First-principles data

DFT-r2SCAN gives B2 F8 Pb1 (C2/m, monoclinic) an energy separation ΔE to the next valence band of 0.19 eV.

r2SCAN+rVV10 predicts that C₉H₁₆O₄ (P1̄, triclinic) has an energy separation ΔE to the next valence band of 0.04 eV.

r2SCAN+rVV10 predicts that K4SnSiS6 (P1) has an energy separation ΔE to the next valence band of 0.01 eV.

DFT-r2SCAN gives half-Heusler TaIrSn an energy separation ΔE to the next valence band of 0.00 eV.

DFT-r2SCAN gives Cu5 S4 Sc1 (Immm, orthorhombic) an energy separation ΔE to the next valence band of 0.19 eV.

r2SCAN+rVV10 predicts that Cs3RbMo2S8 (P-3m1) has an energy separation ΔE to the next valence band of 0.00 eV.

DFT-r2SCAN predicts that Mg3 S2 Se1 (Cc, monoclinic) has an energy separation ΔE to the next valence band of 0.01 eV.

DFT-r2SCAN gives O7 Pb1 Zr3 (P2₁/m, monoclinic) an energy separation ΔE to the next valence band of 0.00 eV.